First-principles data

crystal & symmetry & system & theory & remark & result \\
\hline
TiSi3C4 & Amm2, #38 & biaxially strained by -1% in the (001) plane & r²SCAN & - & calculated direct band gap 1.954 eV \\
Sr2IrRuFe2Pb4 & C222, #21 & - & HSE06 & doubtful & formation enthalpy 0.00 eV per atom \\
Co3PdC & Pm-3m & - & LDA & - & density of states N(E) averaged over approximately E_F ± 0.2 eV 1.160 states/eV per atom; spin polarization near E_F -49.13 %; largest single-site spin moment (m_max) 0.938 Bohr magnetons \\
TiZrVSe6 & R3, #146 & constrained to the TiZrSnSe6 lattice & r²SCAN & - & density of states N(E) averaged over approximately E_F ± 0.2 eV 0.409 states/eV per atom; spin polarization near E_F 67.62 %; largest single-site spin moment (m_max) 1.526 Bohr magnetons \\